DFT results

At the harmonic transition-state theory on RPBE//rev-vdW-DF2 level, the reaction Rh(CH2CHCHCH2)(Cp)* → Rh(Cp)* + CH2CHCHCH2* on Rh(100) (remark: an adsorbate's ring lies on the surface, and has nearly left its metal; it probably has a faster way to split) shows a log10(kf/s⁻¹) at 200 °C of 6.6, a log10(kf/s⁻¹) at 300 °C of 7.7 and a log10(kf/s⁻¹) at 400 °C of 8.5.
At the harmonic transition-state theory on optB88-vdW//rev-vdW-DF2 level, SiH(CH3)3* → Si(CH3)3* + H* on Mo(110) precovered with 8.0 Cl/nm² (slab cell with a surface area of 1.12 nm²) (remark: the same calculation in rev-vdW-DF2 missed its lab check on clean surfaces' barriers; the layer rearranges into a higher form than its reference, and a lower one may exist; may be too fast, as any rise to the separated fragments isn't counted) shows a log10(kf/s⁻¹) at 200 °C of 3.5, a log10(kf/s⁻¹) at 300 °C of 4.9, a log10(kf/s⁻¹) at 400 °C of 5.9 and a common logarithm of the reaction probability per surface collision from the gas phase at 300 °C, layer blocking not included of -6.9.
At the harmonic transition-state theory on optB88-vdW//rev-vdW-DF2 level, Ni(CO)4* → Ni(CO)3* + CO* on Al-terminated NiAl(100) (remark: the same calculation in rev-vdW-DF2 missed its lab check on barriers; it probably has a faster way to split; no saddle, as the path falls straight to the products) shows a log10(kf/s⁻¹) at 200 °C of 13.0, a log10(kf/s⁻¹) at 300 °C of 13.1, a log10(kf/s⁻¹) at 400 °C of 13.1, a common logarithm of the rate constant of the back reaction in s⁻¹ per site, at 300 °C and unit coverages of 3.3 and a common logarithm of the reaction probability per molecule striking the surface from the gas at 300 °C of 0.0.
At the harmonic transition-state theory on r2SCAN+rVV10//rev-vdW-DF2 level, the reaction IrCp(CO)2* → Ir(cyclo[CCHCHCHCH])(CO)2* + H* on Ir(211) precovered with 5.5 H per nm² (slab cell with a surface area of 1.82 nm²) (remark: the same calculation in rev-vdW-DF2 missed its lab check on clean surfaces' barriers; an adsorbate's ring lies on the surface, and has nearly left its metal; may be too fast, as any rise to the separated fragments isn't counted) shows a log10(kf/s⁻¹) at 200 °C of 7.7, a log10(kf/s⁻¹) at 300 °C of 8.9 and a log10(kf/s⁻¹) at 400 °C of 9.7.
According to harmonic transition-state theory on optB88-vdW//rev-vdW-DF2, CH3C(CH2)CH3(ads) → CH3C(CH2)CH2(ads) + H(ads) on Al/Cu-terminated θ-CuAl2(101) (remark: the same calculation in rev-vdW-DF2 missed its lab check on barriers) has a log10(kf/s⁻¹) at 200 °C of 6.8, a log10(kf/s⁻¹) at 300 °C of 7.7, a log10(kf/s⁻¹) at 400 °C of 8.3 and a common logarithm of the reaction probability per molecule striking the surface from the gas at 300 °C of -3.8.
At the harmonic transition-state theory on optB88-vdW//rev-vdW-DF2 level, the reaction Si3H8* → SiH3SiH2SiH2* + H* on Si-terminated tetragonal MoSi2(112) precovered with 4.0 PF3 per nm² (1.24 nm² cell) (remark: the same calculation in rev-vdW-DF2 missed its lab check on clean surfaces' barriers; the surface itself rearranges; the layer rearranges into a lower form than its reference; an adsorbed state may be short-lived; the layer has a lower arrangement that the search missed; counts from the reactant's rearranged layer; the top may be too high, as its layer is in a higher form than the reactant's; the search may have missed a lower arrangement of the layer) shows a log10(kf/s⁻¹) at 200 °C of 7.2, a log10(kf/s⁻¹) at 300 °C of 8.0 and a log10(kf/s⁻¹) at 400 °C of 8.6.
According to harmonic transition-state theory on optB88-vdW//rev-vdW-DF2, the elementary step Ta(CH3)3Cl2* → Ta(CH3)2Cl2* + CH3* over the Si termination of TaSi2(10-12) in the presence of preadsorbed hydrogen (13.8 atoms/nm²) (slab cell with a surface area of 1.53 nm²) (remark: the same calculation in rev-vdW-DF2 missed its lab check on clean surfaces' barriers; the surface itself rearranges; may be too fast, as any rise to the separated fragments isn't counted) has a log10(kf/s⁻¹) at 200 °C of 0.5, a log10(kf/s⁻¹) at 300 °C of 2.4, a log10(kf/s⁻¹) at 400 °C of 3.7 and a common logarithm of the reaction probability per surface collision from the gas phase at 300 °C, layer blocking not included of -9.1.
According to harmonic transition-state theory on r2SCAN+rVV10//rev-vdW-DF2, the elementary step MoO2Br2* → MoO2Br* + Br* on Mo3Si(110) (Si termination) with CH3 pre-adsorbed at 7.4 per nm² (slab cell with a surface area of 1.35 nm²) (remark: the same calculation in rev-vdW-DF2 missed its lab check on clean surfaces' barriers; the surface itself rearranges; the layer rearranges into a higher form than its reference, and a lower one may exist; the layer has a lower arrangement that the search missed; may be too fast, as any rise to the separated fragments isn't counted) has a log10(kf/s⁻¹) at 200 °C of 3.8, a log10(kf/s⁻¹) at 300 °C of 5.3 and a log10(kf/s⁻¹) at 400 °C of 6.3.
At the harmonic transition-state theory on r2SCAN+rVV10//rev-vdW-DF2 level, SiH3Cl(ads) → SiH2Cl(ads) + H(ads) on TiSi2(111) (C54 phase, Si termination, I precoverage 5.9 nm⁻²) (slab cell with a surface area of 1.36 nm²) (remark: the same calculation in rev-vdW-DF2 missed its lab check on clean surfaces' barriers; the layer has a lower arrangement that the search missed; the saddle has no imaginary mode on a rigid slab; the surface itself rearranges; the layer rearranges into a higher form than its reference, and a lower one may exist) shows a log10(kf/s⁻¹) at 200 °C of 6.5, a log10(kf/s⁻¹) at 300 °C of 7.2 and a log10(kf/s⁻¹) at 400 °C of 7.7.
According to harmonic transition-state theory on optB88-vdW//rev-vdW-DF2, the reaction Al(N(CH3)2)Cl* → AlCl* + N(CH3)2* on Al/Cu-terminated η2-CuAl(001) (axes b < c < a) (remark: the same calculation in rev-vdW-DF2 missed its lab check on barriers) has a log10(kf/s⁻¹) at 200 °C of 1.6, a log10(kf/s⁻¹) at 300 °C of 3.8, a log10(kf/s⁻¹) at 400 °C of 5.4 and a common logarithm of the rate constant of the back reaction in s⁻¹ per site, at 300 °C and unit coverages of 8.5.
According to harmonic transition-state theory on RPBE//rev-vdW-DF2, the elementary step Co(CH2CHCH2)(CO)3* → Co(CO)3* + CH2CHCH2* over the Si termination of CoSi2(111) in the presence of preadsorbed chlorine (8.1 atoms/nm²) (slab cell with a surface area of 1.49 nm²) (remark: the surface itself rearranges; a lower path may have been missed; may be too fast, as any rise to the separated fragments isn't counted; the reactant is unbound in this method, so this means little) has a log10(kf/s⁻¹) at 200 °C of -20.5, a log10(kf/s⁻¹) at 300 °C of -14.6 and a log10(kf/s⁻¹) at 400 °C of -10.5.
According to harmonic transition-state theory on optB88-vdW//rev-vdW-DF2, the reaction Ni(CH2CHCH2)(Cp)* → Ni(CH2CHCH)(Cp)* + H* on Ni/Si-terminated NiSi(111) precovered with 4.3 I per nm² (slab cell with a surface area of 1.16 nm²) (remark: the same calculation in rev-vdW-DF2 missed its lab check on clean surfaces' barriers; the layer rearranges into a higher form than its reference, and a lower one may exist; may be too fast, as any rise to the separated fragments isn't counted) has a log10(kf/s⁻¹) at 200 °C of 3.9, a log10(kf/s⁻¹) at 300 °C of 5.6 and a log10(kf/s⁻¹) at 400 °C of 6.9.
According to harmonic transition-state theory on optB88-vdW//rev-vdW-DF2, CHCCHC(ads) → CCHCC(ads) + H(ads) on RuAl(110) with mixed Al/Ru termination (remark: the same calculation in rev-vdW-DF2 missed its lab check on barriers) has a log10(kf/s⁻¹) at 200 °C of 6.0, a log10(kf/s⁻¹) at 300 °C of 7.3, a log10(kf/s⁻¹) at 400 °C of 8.2 and a common logarithm of the rate constant of the back reaction in s⁻¹ per site, at 300 °C and unit coverages of 6.5.
According to harmonic transition-state theory on r2SCAN+rVV10//rev-vdW-DF2, the reaction Ru(cymene)(tmm)* → Ru(cyclo[C(CH(CH3)2)CHCHC(CH2)CHCH])(tmm)* + H* on Ru(0001) precovered with 7.5 NH per nm² (1.59 nm² cell, cymene: p-cymene, tmm: trimethylenemethane) (remark: the same calculation in rev-vdW-DF2 missed its lab check on clean surfaces' barriers; the layer has a lower arrangement that the search missed; may be too fast, as any rise to the separated fragments isn't counted) has a log10(kf/s⁻¹) at 200 °C of 9.4, a log10(kf/s⁻¹) at 300 °C of 9.9 and a log10(kf/s⁻¹) at 400 °C of 10.3.
According to harmonic transition-state theory on RPBE//rev-vdW-DF2, Al(CH3)2Cl* → Al(CH3)2* + Cl* on F-precovered Al/Rh-terminated RhAl(110) (11.9 F/nm²) (slab cell with a surface area of 1.01 nm²) (remark: the surface itself rearranges; the layer rearranges into a higher form than its reference, and a lower one may exist; an adsorbed state may be short-lived; it may split as it lands; the layer has a lower arrangement that the search missed; may include a further rebuilding of the surface; may be too fast, as any rise to the separated fragments isn't counted) has a log10(kf/s⁻¹) at 200 °C of 13.0, a log10(kf/s⁻¹) at 300 °C of 13.1 and a log10(kf/s⁻¹) at 400 °C of 13.1.
At the harmonic transition-state theory on RPBE//rev-vdW-DF2 level, H–Si bond cleavage in adsorbed SiH on Pt(111), leaving H* and Si* shows a log10(kf/s⁻¹) at 200 °C of 4.7, a log10(kf/s⁻¹) at 300 °C of 6.2, a log10(kf/s⁻¹) at 400 °C of 7.2 and a common logarithm of the rate constant of the back reaction in s⁻¹ per site, at 300 °C and unit coverages of 6.3.
According to harmonic transition-state theory on rev-vdW-DF2, SiH2I2* dissociation to SiH2I* and I* on the Co/Si-terminated CoSi(100) surface at a preadsorbed PF3 coverage of 4.3 nm⁻² (slab cell with a surface area of 1.17 nm²) (remark: this method missed its lab check on clean surfaces' barriers; only an estimate, as no saddle converged) has a log10(kf/s⁻¹) at 200 °C of -1.5, a log10(kf/s⁻¹) at 300 °C of 0.8, a log10(kf/s⁻¹) at 400 °C of 2.4, a common logarithm of the rate constant of the back reaction in s⁻¹ per site, at 300 °C and unit coverages of -5.1 and a common logarithm of the reaction probability per surface collision from the gas phase at 300 °C, layer blocking not included of -8.7.
At the harmonic transition-state theory on r2SCAN+rVV10//rev-vdW-DF2 level, the reaction cyclo[C(CH)CCCHCH]* → cyclo[CCCCHCH]* + CH* on Al-terminated D023-ZrAl3(110) (remark: the same calculation in rev-vdW-DF2 missed its lab check on barriers) shows a log10(kf/s⁻¹) at 200 °C of -5.0, a log10(kf/s⁻¹) at 300 °C of -1.8, a log10(kf/s⁻¹) at 400 °C of 0.4 and a common logarithm of the rate constant of the back reaction in s⁻¹ per site, at 300 °C and unit coverages of 1.1.
At the harmonic transition-state theory on r2SCAN+rVV10//rev-vdW-DF2 level, the reaction Mo(NH)(PF3)2* → Mo(NH)(PF3)* + PF3* on Mo/N-terminated β-Mo2N(001) (remark: the same calculation in rev-vdW-DF2 missed its lab check on barriers; only an estimate, as no saddle converged) shows a log10(kf/s⁻¹) at 200 °C of 7.8, a log10(kf/s⁻¹) at 300 °C of 8.7, a log10(kf/s⁻¹) at 400 °C of 9.3 and a common logarithm of the rate constant of the back reaction in s⁻¹ per site, at 300 °C and unit coverages of 7.8.
At the harmonic transition-state theory on optB88-vdW//rev-vdW-DF2 level, the elementary step SiHCl3* → SiCl3* + H* on the Si termination of tetragonal WSi2(112) at 8.0 nm⁻² Cl precoverage (slab cell with a surface area of 1.24 nm²) (remark: the same calculation in rev-vdW-DF2 missed its lab check on clean surfaces' barriers; the surface itself rearranges; the layer rearranges into a lower form than its reference; counts from the reactant's rearranged layer; the top may be too high, as its layer is in a higher form than the reactant's; may include a further rebuilding of the surface; may be too fast, as any rise to the separated fragments isn't counted) shows a log10(kf/s⁻¹) at 200 °C of -21.4, a log10(kf/s⁻¹) at 300 °C of -15.6 and a log10(kf/s⁻¹) at 400 °C of -11.5.
According to harmonic transition-state theory on rev-vdW-DF2, the reaction Si2H6* → SiH3SiH2* + H* on Si-terminated IrSi(011) (axes b < a < c) precovered with 4.4 PF3 per nm² (slab cell with a surface area of 1.57 nm²) (remark: this method missed its lab check on clean surfaces' barriers; the saddle has no imaginary mode on a rigid slab) has a log10(kf/s⁻¹) at 200 °C of 9.3, a log10(kf/s⁻¹) at 300 °C of 9.5 and a log10(kf/s⁻¹) at 400 °C of 9.7.
According to harmonic transition-state theory on rev-vdW-DF2, CHCHCHCHCCH(ads) → CHCCHCHCHC(ads) + H(ads) on the Cu(111) surface (remark: this method missed its lab check on barriers) has a log10(kf/s⁻¹) at 200 °C of 7.8, a log10(kf/s⁻¹) at 300 °C of 8.7, a log10(kf/s⁻¹) at 400 °C of 9.4 and a common logarithm of the rate constant of the back reaction in s⁻¹ per site, at 300 °C and unit coverages of 8.1.
According to harmonic transition-state theory on rev-vdW-DF2, the reaction CH3CCHCCH3* → CH3CCHCCH2* + H* on Al-terminated Ni2Al3(10-11) (remark: this method missed its lab check on barriers) has a log10(kf/s⁻¹) at 200 °C of 2.6, a log10(kf/s⁻¹) at 300 °C of 4.3, a log10(kf/s⁻¹) at 400 °C of 5.6 and a common logarithm of the rate constant of the back reaction in s⁻¹ per site, at 300 °C and unit coverages of 4.0.
At the harmonic transition-state theory on RPBE//rev-vdW-DF2 level, the reaction AlI3* → AlI2* + I* on Al-terminated γ-TiAl(110) precovered with 8.8 CH3 per nm² (slab cell with a surface area of 1.37 nm²) (remark: the surface itself rearranges; an adsorbed state may be short-lived; it may split as it lands; the layer has a lower arrangement that the search missed; the barrier may be too high, as the path starts above the reactants' lowest state; the saddle has no imaginary mode on a rigid slab; the search may have missed a lower arrangement of the layer; may include a further rebuilding of the surface; the layer is metastable; may be too fast, as any rise to the separated fragments isn't counted; the reactant is unbound in this method, so this means little) shows a log10(kf/s⁻¹) at 200 °C of -0.6, a log10(kf/s⁻¹) at 300 °C of 1.6 and a log10(kf/s⁻¹) at 400 °C of 3.1.